{"formula": "4H-SiC", "sg": "P63mc", "measured": "electronic permittivity 6.78 (4H, along c)", "xc": "PBE", "ε_∞ (isotropic average)": 7.034}
{"formula": "Sr2RuNbO6", "sg": "P4/mmm", "xc": "SCAN", "average DOS within approximately ±0.2 eV of the Fermi level [states/eV per atom]": 0.470, "largest single-site spin moment (m_max) [μ_B]": 0.001}
{"formula": "Ca2Si2AsP2Cl3", "sg": "Cm", "xc": "LDA", "remark": "doubtful: it includes the strain energy of another functional's geometry", "E_f [eV atom⁻¹]": -0.91}
{"formula": "Sc2GeSiO7", "sg": "C2/m", "case": "C2/m ordering, 100% unlike pairs", "xc": "PBE0", "remark": "doubtful: it includes the strain energy of another functional's geometry", "energy per atom referenced to the Cm atomic arrangement [meV atom⁻¹]": 0.921}